First-principles data

MS-PBEl gives the (110) surface of Ba2SrGa (P4/mmm) (14.5 Å film) (remark: doubtful: it includes the strain energy of another functional's geometry) a surface formation energy of 0.4 J m-2.
vdW-DF3-opt1 predicts that the Sb_{Se} defect (next to 1 Cd and 3 Hg) in Hg₂Cd₂Se₃Te (P3m1, #156) (sublattice concentration 1/12) has an energy of substitution of 1.3 eV.